{"formula": "HfWAg", "sg": "P4/nmm", "xc": "HSE06 hybrid DFT", "remark": "without LO-TO splitting", "top optical phonon [cm⁻¹]": 218}
{"formula": "MnFePtNi9", "sg": "No. 99", "xc": "SevenNet-l3i5 (machine-learned potential)", "remark": "without LO-TO splitting", "top optical phonon [cm⁻¹]": 291}
{"formula": "LiRhSi2", "sg": "P21/m", "xc": "PET-OMat-S (machine-learned potential)", "remark": "doubtful; without LO-TO splitting", "top optical phonon [cm⁻¹]": 400}
{"formula": "C26H18Se2", "sg": "No. 2", "case": "at a pressure of 2 GPa", "xc": "HSE06+D3(BJ)", "remark": "doubtful: the cell isn't fully relaxed; without LO-TO splitting", "top optical phonon [cm⁻¹]": 3268}
{"formula": "GeSi4C", "sg": "No. 44", "xc": "PET-OMat-S (machine-learned potential)", "remark": "without LO-TO splitting", "top optical phonon [cm⁻¹]": 764}
{"formula": "ZnInPTe", "sg": "R3m", "xc": "PET-OMAD-S (machine-learned potential)", "remark": "without LO-TO splitting", "top optical phonon [cm⁻¹]": 316}
{"formula": "AgTlVF6", "sg": "No. 216", "xc": "PET-OMat-S (machine-learned potential)", "remark": "without LO-TO splitting", "top optical phonon [cm⁻¹]": 539}
{"formula": "PuMg2", "sg": "No. 227", "xc": "DFT (PBEsol)", "remark": "without LO-TO splitting", "top optical phonon [cm⁻¹]": 352}